First-principles data

We ran BEEF-vdW on the point defect Cu_{Ru} in B2 RuSi (1 in every 16 substituted) (remark: doubtful: it includes the strain energy of another functional's geometry) and found that its substitutional energy is 2.55 eV.
When the point defect Pb_{Bi} (site 2 of 3) in BaSrMg₂Bi₄ (I4mm, No. 107) (1 in every 20 substituted) is calculated with DFT (r2SCAN) (remark: doubtful), the substitutional energy is 1.08 eV.
When the point defect Zn_{Ge} in V₆IrGe (Pm3̄, No. 200) (1 in every 4 substituted) is calculated with DFT (r2SCAN), the substitutional energy is 1.16 eV.
We ran DFT-PBEsol on Ru substituting for Ga in L12 Fe3Ga (Pm-3m) (1 in 8) (remark: doubtful) and found that its substitutional energy is 1.53 eV.
When the point defect Ge_{Co} in fluorite-type CoSi₂ (Fm3̄m, No. 225) (1 in every 8 substituted) is calculated with DFT (LDA) (remark: doubtful: it includes the strain energy of another functional's geometry), the substitutional energy is 2.89 eV.
We ran DFT-PBEsol on the point defect Mo_{Sb} in Sc₂SbSe (Pnma, No. 62) (1 in every 8 substituted) and found that its substitutional energy is 4.52 eV.
When the point defect Se_{N} (site 5 of 7) in InGa₂Al₄N₇ (R3m, No. 160) (1 in every 21 substituted) is calculated with vdW-DF3-opt1 (remark: doubtful: it includes the strain energy of another functional's geometry), the substitutional energy is 3.72 eV.
When the point defect C_{N} (next to 2 Ga and 2 In) in In₃Ga₂AlN₆ (P2, No. 3) (1 in every 12 substituted) is calculated with DFT (r2SCAN), the substitutional energy is 3.36 eV.
We ran DFT-PBEsol on the point defect Cr_{Fe} (next to 2 Co, 4 Fe, 2 Ni and 4 Pt) in Fe₆Co₃Pt₄Ni₃ (Cmmm, No. 65) (1 in every 12 substituted) (remark: doubtful) and found that its substitutional energy is -0.11 eV.
We ran MACE-MPA-0 (machine-learned potential) on the point defect O_{P} (site 3 of 3) in In₂NP (Cm, No. 8) (1 in every 9 substituted) and found that its substitutional energy is -2.14 eV.
We ran r2SCAN+D3(BJ)-ATM on Hf substituting for Ir in α-Li2IrO3 (C2/m) (1 in 6) and found that its substitutional energy is -7.98 eV.
We ran DFT-PBEsol on P substituting for Sb (site 2 of 4) in CdAl4Sb4S (Cm) (1 in 12) and found that its substitutional energy is -0.66 eV.
We ran DFT-PBEsol on the point defect P_{Te} in K₂PtTe₂ (C2/m, No. 12) (1 in every 14 substituted) and found that its substitutional energy is 1.13 eV.
We ran DFT (r2SCAN) on the point defect W_{Zr} in ZrSi₂ (C2/c, No. 15) (1 in every 10 substituted) and found that its substitutional energy is 2.91 eV.
When the point defect Ga_{Pt} (site 3 of 3) in La₂Pt₄Al₃Si (C222, No. 21) (1 in every 12 substituted) is calculated with DFT (r2SCAN), the substitutional energy is 1.61 eV.
When the point defect Al_{Ga} in Sc₂Cu₃Ga (R3̄m, No. 166) (1 in every 4 substituted) is calculated with SevenNet-l3i5 (machine-learned potential), the substitutional energy is -0.11 eV.
When W substituting for Sn in cubic BaSnO3 (Pm-3m) (1 in 8) is calculated with hybrid DFT (HSE06) (remark: doubtful: it includes the strain energy of another functional's geometry), the substitutional energy is 0.66 eV.
When Mo substituting for Zr in LaZrN2 (R-3m) (1 in 7) is calculated with r2SCAN+SOC, the substitutional energy is 3.71 eV.
We ran DFT-PBEsol on the point defect W_{V} (5-fold site) in Ti₂V₃C₄ (C2/m, No. 12) (1 in every 9 substituted) and found that its substitutional energy is 0.81 eV.
When N substituting for S (3-fold site) in MgTi4S8 (R-3m) (1 in 32) is calculated with DFT-PBEsol, the substitutional energy is 0.74 eV.
We ran DFT (r2SCAN) on the point defect Lu_{Gd} in GdNi₂ (Fd3̄m, No. 227) (1 in every 8 substituted) (remark: doubtful: it includes the strain energy of another functional's geometry) and found that its substitutional energy is -0.36 eV.
When the point defect Nb_{Pd} in delafossite PdCoO₂ (1 in every 7 substituted) is calculated with DFT (r2SCAN), the substitutional energy is -1.74 eV.
When the point defect Ge_{P} in Y₂VPO₈ (I4̄m2, No. 119) (1 in every 4 substituted) is calculated with TM (remark: doubtful: it includes the strain energy of another functional's geometry), the substitutional energy is 4.96 eV.
We ran DFT-PBEsol on Al substituting for Zn in AgZn2MnS4 (I-42m) (1 in 8) and found that its substitutional energy is -1.22 eV.